Calculated properties

crystal & space group & case & experiment & method & remark & result \\
\hline
Pb$_2$STe & #166 & - & - & HSE06@PBE & - & calculated widest gap near the Fermi level 1.075 eV; calculated gap between filled and empty levels 1.075 eV \\
sodium plumbite (Na$_2$PbO$_2$) & #19 & - & - & DFT-PBEsol & - & calculated widest gap near the Fermi level 2.196 eV; calculated gap between filled and empty levels 2.196 eV \\
FeSi-type osmium monosilicide & - & - & band gap 0.34 eV (direct) & hybrid DFT (HSE06) & - & calculated widest gap near the Fermi level 1.163 eV; calculated gap between filled and empty levels 1.163 eV \\
Ag$_2$Cl$_6$Re & #148 & - & - & hybrid DFT (HSE06) & not the ground state & calculated widest gap near the Fermi level 2.550 eV; calculated gap between filled and empty levels 2.550 eV; largest spin moment on one atom 2.638 μB \\
Zn5S2Se2Te & I-4m2 & Al substituting for Zn (next to 4 S), 20% Al & - & DFT (LDA) & - & calculated widest gap near the Fermi level 0.692 eV; calculated gap between filled and empty levels 0.000 eV \\
S$_6$Ti$_2$Zr & #164 & - & - & HSEsol & - & calculated widest gap near the Fermi level 0.831 eV; calculated gap between filled and empty levels 0.831 eV \\
lanthanum oxyselenide (La$_2$O$_2$Se) & #164 & As-for-Se substitution ($\mathrm{As_{Se}}$), site fraction 1/6 & - & DFT-PBE & - & calculated widest gap near the Fermi level 1.633 eV; calculated gap between filled and empty levels 0.000 eV \\
HfS$_4$Ti & - & neutral Hf-on-Ti antisite ($\mathrm{Hf_{Ti}}$) in a sheet, supercell size: 36 atoms & - & hybrid DFT (HSE06) & - & calculated widest gap near the Fermi level 1.334 eV; calculated gap between filled and empty levels 1.334 eV \\
MgO$_4$SiZn & #74 & neutral Zn vacancy defect ($\mathrm{Vac_{Zn}}$), supercell size: 28 atoms & - & TPSS & - & calculated widest gap near the Fermi level 3.652 eV; calculated gap between filled and empty levels 0.000 eV \\
Zr3SiO8 & Cmmm & Sb substituting for Zr (site 2 of 2), 1 in 6 & - & hybrid DFT (HSE06) & - & calculated widest gap near the Fermi level 2.082 eV; calculated gap between filled and empty levels 0.000 eV \\
Cd$_2$MgS$_2$Se & #8 & neutral Se vacancy defect ($\mathrm{Vac_{Se}}$), biaxially strained by -2.4% in the (11$\bar{2}$0) plane (ordered-cell indices), supercell of 24 atoms & - & PBE+D3 & - & calculated widest gap near the Fermi level 1.340 eV; calculated gap between filled and empty levels 1.340 eV \\
Ge5SiN8 & F-43m & S substituting for N (next to 4 Ge), 1 in 16 & - & DFT-PBE & - & calculated widest gap near the Fermi level 0.676 eV; calculated gap between filled and empty levels 0.000 eV \\